Computed values

With r²SCAN+rVV10, we obtain for Ca₃Y₂Te₆ in C2/m a density of 4.82 g/cm³, an energy above competing phases of 20 meV/atom and a cohesive energy of 4.56 eV/atom.
With r²SCAN, we obtain for Ba2Ca13Pt6In3 in C2/m a volume of 29.0 Å³ per atom.
Calculations on Ca3AgSi3 in Imm2 with r²SCAN yield a volume of 23.5 Å³ per atom.
With HSE, we obtain for Sr2AgAlAs2Se in P2/m a calculated least direct gap of 1.15 eV and a density of 5.02 g/cm³.
With GGA-PBEsol, we obtain for Mo₂GaN in P6₃/mmc a formation energy of -0.27 eV per atom.
With RPA on RPBE's orbitals, for r²SCAN's lowest face, we obtain for RhCuAl₂ in Cmme a surface energy by the RPA of 1.88 J/m².
Calculations on NaYTe₂ in R3̄m with r²SCAN+rVV10 yield a formation energy of -1.58 eV per atom.
Calculations on the (3 1 1) Y₂CuO₄ surface in Cmce with r²SCAN+U+rVV10 yield a surface energy of 1.31 J/m².
With the study of a defect (r²SCAN, against HSE06's band edges), we obtain for Clᵢ in pyrochlore Y₂Ti₂O₇ a defect's formation energy in mid-gap, under the growth that favours it of 4.18 eV and a mid-gap cost of interstitial Cl from its element of 2.98 eV.
With r²SCAN, we obtain for Ru₃B in P6₃22 a magnetic moment of 0.00 μB per atom.
Calculations on AgReO₄ in I4₁/a with r²SCAN yield a density of 7.13 g/cm³, an energy above competing phases of -147 meV/atom and a cohesive energy of 5.04 eV/atom. Experiment gives it a density of 7.05 g/cm³ (298 K).
Calculations on NdBN₂ in R3̄c with TASK (remark: 4f levels left out) yield a calculated excess of the least direct gap over the band gap in TASK of 0.04 eV.
Calculations on BaVO2(PO4) in P21/c with HSE yield a calculated band gap of 4.10 eV.
With r²SCAN+U+rVV10, we obtain for the (1 1 0) CuTcO₄ surface in Cmcm a surface energy of 0.47 J/m².
Calculations on Rb₂MgZn₂Si₂H₁₀ in C2/c with r²SCAN yield a volume of 15.6 Å³ per atom.
With r²SCAN, we obtain for Sr₂Ni₉B₆ in R3̄c a volume of 11.7 Å³ per atom.
With r²SCAN, we obtain for Ru2ZnTe in Fm-3m a magnetic moment of 0.00 μB per atom.
Calculations on NaSr₄Ni₄PtCu₂ in P3̄m1 with r²SCAN+rVV10 yield a density of 5.18 g/cm³, an energy above competing phases of 84 meV/atom, a cohesive energy of 3.68 eV/atom and a states at Fermi level of 0.61 per eV per atom.
With r²SCAN, we obtain for Ca₂BiVO₆ in Cmc2₁ a shear modulus of 32 GPa and a Young's modulus of 82 GPa.
With r²SCAN, we obtain for HfCd in P3̄m1 a volume of 22.0 Å³ per atom.
Calculations on the (1 1 0) Ba₂PtAu₂ surface in Cmce with r²SCAN yield a surface energy of 0.56 J/m².
Calculations on the (10-10) surface of Sc6CoTe2 in P-62m with r²SCAN+rVV10 yield a work function of 3.27 eV.
Calculations on LiTi₇V₇O₂₄(SO₄) in P1 with r²SCAN+U yield a volume of 11.8 Å³ per atom.
Calculations on 2H-VSe₂ with rev-vdW-DF2 yield a volume of 20.1 Å³ per atom.